Simulation summary

Formula; Symmetry; Method; Result
Sc4AlBN6; P3m1; DFT (PBEsol); volume 12 Å³ per atom
tetragonal Nb₄Ni₃P₈; P4̄m2, No. 115; DFT (PBE); density of states within about 0.4 eV of the Fermi level 0.415 states/eV per atom
hexagonal BaSrZr₂S₆; P6̄m2, No. 187; DFT (PBEsol); "lattice constant a 6.714 Å; lattice constant c 6.137 Å; density 4.157 g/cm³; mean distance to the nearest neighbour 2.702 Å"
L12 TiCo₃; Pm3̄m, No. 221; WC; magnetic moment 0.3 μB per atom